rock-salt HgS in Fm-3m, on the lattice of CdS by DFT (PBEsol) => mean distance to the nearest neighbour 2.695 Å, mean distance from the Hg site to its 6 nearest neighbours 2.695 Å
WTa in Cmme, orthorhombic, +1% biaxial strain in the (100) plane, other dimensions held by DFT (r2SCAN) => mean distance to the nearest neighbour 2.755 Å, shortest distance from Ta to its first shell of neighbours 2.800 Å, longest distance from Ta to its first shell of neighbours 3.351 Å
GaIn3Te2Se2 in P3m1, trigonal, +1% uniaxial strain along [1-100], other dimensions held by PBE+D3(BJ) => mean distance to the nearest neighbour 2.681 Å, shortest distance from Ga to its first shell of neighbours 2.609 Å, longest distance from Ga to its first shell of neighbours 2.701 Å
MoCoSi in P-62m, on the lattice of MoCoGe by DFT (PBE) => mean distance to the nearest neighbour 2.430 Å, mean distance from the Si site to its 9 nearest neighbours 2.518 Å